Calculated properties

Formula  Symmetry  System  Method  Remark  γ_surf [J/m2]
CoAuCuSn₃ (101̄0)  P3̄m1  10.6 Å thick film  r2SCAN+rVV10  -  1.22
In₂AlAs₃ (101̄0)  P3̄m1  10.2 Å thick film  LDA  doubtful: it includes the strain energy of another functional's geometry  0.80
ZrIr (001)  Cmcm  8.6 Å thick film  HISS  doubtful: it includes the strain energy of another functional's geometry  2.42
Nb5Ru  P4/mmm  (110) surface, 6.8 Å film  PET-OMat-S (machine-learned potential)  -  2.20
HfPo (001)  Fm3̄m  5.9 Å thick film  PBEsol  -  -0.40
Ba6Pt2Au  P-31m  (10-10) surface, 13.7 Å film  PET-MAD-S 1.6 (machine-learned potential)  -  0.57
α-NiS (101̄0)  P6₃/mmc  8.8 Å thick film  r2SCAN  -  0.56
LaRuNiGa₂ (100)  P4/nmm  6.5 Å thick film  PBEsol  -  1.46